DFT results

interstitial O near the a-Al2O3/a-InGaZn4O7 interface, within amorphous Al2O3, 4.4 Å off interface 1, attached to 3 Al in charge state q = +2, to 4 Al in charge state q = -2
functional: DFT-HSE06
remark: one site in one model; this method missed its lab check
isotropic O-17 hyperfine coupling of the atom with the most spin (charge state -1): -50.3 MHz

reaction Ti(HN(CH3)2)CpN* → TiCpN* + HN(CH3)2* on N/Ti-terminated TiN(100)
functional: optB88-vdW//rev-vdW-DF2
remark: this method puts whole depositions too far uphill
reaction energy (each species adsorbed separately): 0.09 eV

w-Zn0.67Mg0.33O with 4.17% Si and 4.17% compensating vacancies on the cation sublattice, stress-free, Zn28Mg16Si2O48 SQS supercell, one configuration
functional: r²SCAN+rVV10
mean Born effective charge of Zn (perpendicular to c): 2.00 e
mean Born effective charge of Zn (along c): 2.05 e
mean Born effective charge of Mg (perpendicular to c): 1.89 e
mean Born effective charge of Mg (along c): 1.98 e
mean Born effective charge of Si (perpendicular to c): 3.15 e
mean Born effective charge of Si (along c): 3.19 e

decomposition of NH3* to NH2* + H* over Ru(10-15) in the presence of coadsorbed cyclopentadienyl (Cp) at 1.8 nm⁻², surface cell area 1.69 nm²
functional: rev-vdW-DF2
remark: this method missed its lab check on clean surfaces' barriers
activation barrier from the adsorbed reactant: 0.84 eV
reverse activation barrier from the separately adsorbed products: 1.54 eV

NbN in No. 187, Fe on the N site
functional: RPBE on r²SCAN geometries
magnetic moment of Fe: 0.24 μB

zinc-blende GaP, Ti on the Ga site, charge state +1
functional: DFT-r2SCAN
Bader charge of P (mean over 4 atoms 2.4 Å from the defect's centre): -0.96 e
Bader charge of Ga (mean over 12 atoms 3.9 Å from the defect's centre): 0.80 e

TiO2/SnO2 superlattice (rutile phase, (101) stacking), 1/3 cation-layer stacking, stress-free
functional: DFT-PBEsol
remark: not checked against measurements
energy relative to 0.25 rutile TiO2 + 0.75 rutile SnO2: 67.2 meV per formula unit

amorphous oxide of In and Ga in the atomic ratio 2:1, O atom (bonded to 3 In and 1 Ga; 3.28 Å from the defect) at an O vacancy with one H 2.6 Å away (charge -1; as H on metal; the missing O was bonded to 2 In and 1 Ga; the metals nearest to the vacant site are In at 1.4 Å, In at 1.9 Å, Ga at 2.2 Å, In at 3.4 Å and In at 3.4 Å)
functional: DFT-r2SCAN
remark: such values missed their lab check; a learned potential made the glass; metals trap two of the electrons, and in HSE06 such forms are almost never as stable as charge +1
quadrupole coupling C_Q of ¹⁷O: 2.54 MHz
field-gradient asymmetry η: 0.80

rutile SnO2 in No. 136, Ni on the Sn site, charge -2, spin 1, about D2h symmetry, nucleus: Ni with 6 O at 2.08 to 2.09 Å, part of the defect and with the most spin
functional: DFT-HSE06
remark: transition-metal guests' couplings missed their lab check; much of the isotropic part may be the PAW potential's error; the orbital term is left out, and may be large
isotropic ⁶¹Ni hyperfine coupling a: 73.3 MHz

one Ta adatom at the A step of Re(0001), the step with a square microfacet
functional: transition-state theory on PBEsol with r²SCAN+rVV10's prefactor
remark: the same calculation in r2SCAN+rVV10 missed its lab check on barriers; the prefactor is assumed, and may be tenfold off
rate per path of descending the step by exchange (25 °C): 83 s⁻¹
rate per path of descending the step by exchange (100 °C): 10000 s⁻¹
rate per path of descending the step by exchange (250 °C): 2.4e+06 s⁻¹
rate per path of descending the step by exchange (400 °C): 5e+07 s⁻¹

NiCp(NO) adsorbed on Al-terminated Ni2Al3(10-11)
functional: RPBE//rev-vdW-DF2
remark: the same calculation in rev-vdW-DF2 missed its lab check on binding energies; some starts fell apart, so it may be short-lived
harmonic free energy of adsorption at 10 Pa (200 °C): -0.61 eV
harmonic free energy of adsorption at 10 Pa (300 °C): -0.34 eV
harmonic free energy of adsorption at 10 Pa (400 °C): -0.07 eV

the reaction Al(CH3)2(Cp)* → Al(CH3)(Cp)* + CH3* on Al/Cu-terminated θ-CuAl2(101)
functional: RPBE//rev-vdW-DF2
remark: this method puts whole depositions too far uphill
reaction energy (each species adsorbed separately): -0.09 eV